Co(CO)3(NO) on Co/Si-terminated CoSi(100) with 20.5 preadsorbed Co atoms/nm², 1.17 nm² surface supercell; rev-vdW-DF2 (remark: an adsorbed state may be short-lived; it may split as it lands); Co-N bond length within the adsorbate 1.82 Å; N-O bond length within the adsorbate 1.37 Å